Computed values

LiMo8Ni7O32 [C2, No. 5], neutral missing O atom (v_O), μ_O at the O-rich limit / r2SCAN / defect formation enthalpy ΔHf 0.6 eV
CLu2Y [P3m1, No. 156] / r2SCAN+D4 (remark: the magnetic order is undecided) / maximum local magnetic moment 0.42 μ_B / Js 0.00 T / modulus of the electron spin polarization P(EF) 15 % / energy advantage of parallel spin alignment over the best alternative arrangement -3 meV per magnetic atom